Compound; System; Functional; Remark; Piezoelectric strain coefficient d33,f of a clamped thin film, normal to the film plane [pm/V]
wurtzite-structure AlN with 33.3% of its cation sites occupied by In; (0001) film at +1% biaxial strain, one quasi-random Al32In16N48 cell, single domain; r2SCAN+rVV10; this method missed its lab check; 4.77
(Zn, Si)-codoped w-AlN with Zn on 8.33% and Si on 8.33% of cation sites; (0001) film at -1% biaxial strain, one quasi-random Al40Zn4Si4N48 cell, single domain; r²SCAN; the same calculation in r2SCAN+rVV10 missed its lab check; 2.89
wurtzite AlN with Gd on 33.3% of the cation sites; (0001) film at -3% biaxial strain, one quasi-random Al32Gd16N48 cell, single domain; r²SCAN; the same calculation in r2SCAN+rVV10 missed its lab check; 3.37
wurtzite Al0.67Sc0.33N with La on 8.33% of the cation sites; (0001) film at +2% biaxial strain, one quasi-random Al28Sc16La4N48 cell, single domain; LDA; the same calculation in r2SCAN+rVV10 missed its lab check; 19.51
(Zn, Si)-codoped w-AlN with Zn on 16.7% and Si on 16.7% of cation sites; (0001) film at +1% biaxial strain, one quasi-random Al32Zn8Si8N48 cell, single domain; r2SCAN+rVV10; this method missed its lab check; 3.76
Mg-substituted polar orthorhombic HfO2 with Mg on 3.12% of cation sites and 1.56% of the O sites vacant to compensate it; (111) film at +1% biaxial strain, one quasi-random Hf31MgO63 cell, single domain, axis 1 the long one and 3 along the polarization as counted from fluorite; r²SCAN; not checked against measurements; -1.44
(Ca, Ti)-codoped w-AlN with Ca on 8.33% and Ti on 8.33% of cation sites; (0001) film at +2% biaxial strain, one quasi-random Al40Ca4Ti4N48 cell, single domain; GGA-PBEsol; the same calculation in r2SCAN+rVV10 missed its lab check; 10.57
polar orthorhombic (Pca21) HfO2 with Ce on 6.25% of the cation sites; (111) film at +3% biaxial strain, one quasi-random Hf30Ce2O64 cell, single domain, axis 1 the long one and 3 along the polarization as counted from fluorite; r²SCAN; "not checked against measurements; functionals disagree widely"; -1.37
polar orthorhombic (Pca21) Hf0.5Zr0.5O2 with Sc on 6.25% of the cation sites and compensating vacancies on 1.56% of the O sites; (001) film at 0% biaxial strain, one quasi-random Hf15Zr15Sc2O63 cell, single domain, axis 1 the long one and 3 along the polarization as counted from fluorite; GGA-PBEsol; not checked against measurements; -3.34
ZrO2 (Pca2₁); (101) film at -1% biaxial strain, single domain, axis 1 the long one and 3 along the polarization as counted from fluorite; r2SCAN+rVV10; not checked against measurements; -4.97
wurtzite GaN with B on 4.17% of the cation sites; (0001) film at +1% biaxial strain, one quasi-random Ga46B2N48 cell, single domain; r2SCAN+rVV10; this method missed its lab check; 2.19
wz-AlN with Zr and compensating vacancies on 6.25% and 2.08% of the cation lattice sites, respectively; (0001) film at -3% biaxial strain, one quasi-random Al44Zr3N48 cell, single domain; LDA; the same calculation in r2SCAN+rVV10 missed its lab check; 6.43